compound; space group; case; theory; remark; result
hydroxylated monoclinic HfO2(-111), with 2.3 terminal OH and 2.3 bridging OH per nm²; -; "Zr atom (in Cl3Zr; bonded to 3 Cl, and to 3 O of the surface) of the adsorbed product of the step O-H* + ZrCl4 → O-ZrCl3* + HCl, coverage 0.76 per nm²"; r²SCAN on r²SCAN+rVV10 geometries; the product may have lower forms; "Bader charge of Zr (ground state) 2.52 e; Bader charge of Zr (with the core hole, counting its charge) 2.49 e; adsorbate's gain of Bader electrons with the core hole (which overstates the charge transfer) 0.53"
amorphous 1:3:2 indium-gallium-zinc oxide; -; O atom (bonded to 3 In and 1 Zn at 2.02 to 2.23 Å), quenched structure 2, no defects; LAK on r²SCAN geometries; "such values missed their lab check; a learned potential made the glass"; quadrupole coupling C_Q of ¹⁷O -2.01 MHz
BN; F-43m; interstitial Cl; DFT-r2SCAN; -; "Bader charge of the Cl atom (defect charge +1) -0.16 e; Bader charge of the Cl atom (defect charge 0) -0.23 e; Bader charge of the Cl atom (defect charge -1) -0.13 e"
InGaZnO4; P2/m; Al on Ga's site next to interstitial F, with its cations ordered, in its lowest form at each charge; HSEsol; not checked against measurements; relaxation volume (charge 0) 6.4 Å³